Calculated properties

- reaction MoO2(acac)2(g) → Mo(s) + 2 C2H2(g) + 6 CO(g) + 5 H2(g), acac: acetylacetonate: RPBE//rev-vdW-DF2 (remark: this method missed its lab check, putting depositions too far uphill) reaction energy (electronic) 13.12 eV, Gibbs free energy of reaction at 200 °C and 1 bar partial pressure of each gas 3.16 eV, Gibbs free energy of reaction at 300 °C and 1 bar partial pressure of each gas 1.43 eV, Gibbs free energy of reaction at 400 °C and 1 bar partial pressure of each gas -0.31 eV
- the reaction 1/2 Al(CH3)3(g) + 1/2 [RhCl3]2(g) → Rh(s) + 1/2 AlCl3(g) + 3/2 CH3Cl(g): optB88-vdW//rev-vdW-DF2 (remark: this method missed its lab check, putting depositions too far uphill) reaction energy (electronic) -2.81 eV, Gibbs free energy of reaction at 200 °C and 1 bar partial pressure of each gas -3.22 eV, Gibbs free energy of reaction at 300 °C and 1 bar partial pressure of each gas -3.31 eV, Gibbs free energy of reaction at 400 °C and 1 bar partial pressure of each gas -3.39 eV
- Ru(CH2CHCHCH2)(CO)3(g) + 11 N2O(g) → Ru(s) + 7 CO2(g) + 3 H2(g) + 11 N2(g): RPBE//rev-vdW-DF2 (remark: this method missed its lab check, putting depositions too far uphill) reaction energy (electronic) -26.96 eV, Gibbs free energy of reaction at 200 °C and 1 bar partial pressure of each gas -33.69 eV, Gibbs free energy of reaction at 300 °C and 1 bar partial pressure of each gas -34.89 eV, Gibbs free energy of reaction at 400 °C and 1 bar partial pressure of each gas -36.11 eV
- the reaction 1/2 [IrCl3]2(g) + 3/4 Si2H6(g) → Ir(s) + 3/2 SiCl2(g) + 9/4 H2(g): RPBE//rev-vdW-DF2 (remark: this method missed its lab check, putting depositions too far uphill) reaction energy (electronic) -2.04 eV, Gibbs free energy of reaction at 200 °C and 1 bar partial pressure of each gas -3.72 eV, Gibbs free energy of reaction at 300 °C and 1 bar partial pressure of each gas -4.03 eV, Gibbs free energy of reaction at 400 °C and 1 bar partial pressure of each gas -4.34 eV